beta-silicon nitride (space group P6_3/m, hexagonal), In substituting for Si (InSi), charge state -1, free-carrier scattering neglected, defect concentration 1 × 10²⁰ cm⁻³, directionally averaged by PBEsol (partly with r2SCAN force constants) + T-matrix and Boltzmann transport (remark: the same calculation in r2SCAN missed its lab check on dopants that give free carriers; the defect's scattering is probably a little low; may not be converged in the phonon mesh; this method makes the pure crystal's conductivity far too high) => added thermal resistivity at 300 K 13 m K/kW